We ran DFT (r2SCAN) on iridarsenite (iridium diarsenide) [No. 14] and found that its mass per unit volume is 10.73 g/cm3, its energy relative to the most stable decomposition products is -115 meV/atom and its crystal binding energy relative to isolated atoms is 4.84 eV atom⁻¹. In experiments on IrAs2 (P21/c), the density is 10.83 g/cm³ (arsenopyrite, 298 K).
We ran r²SCAN+rVV10 on Hg4OF2 [No. 9] and found that its mass per unit volume is 10.08 g/cm3 and its crystal binding energy relative to isolated atoms is 1.98 eV atom⁻¹.